Calculated properties

K4I3Cl (Im-3m, cubic) by DFT (PBEsol) → mean electronic relative permittivity 3.204, long-wavelength refractive index (mean over directions) 1.790, birefringence (extraordinary less ordinary index) 0.000
GaAl2P2As (Imm2, orthorhombic) by r2SCAN meta-GGA → mean electronic relative permittivity 8.361, long-wavelength refractive index (mean over directions) 2.892
LiAgI2O6 (P3, trigonal) by DFT (PBE) → mean electronic relative permittivity 3.872, long-wavelength refractive index (mean over directions) 1.968, birefringence (extraordinary less ordinary index) -0.189
SnGe2N4 (P2_1/m, monoclinic) by DFT (PBEsol) (remark: doubtful) → mean electronic relative permittivity 5.732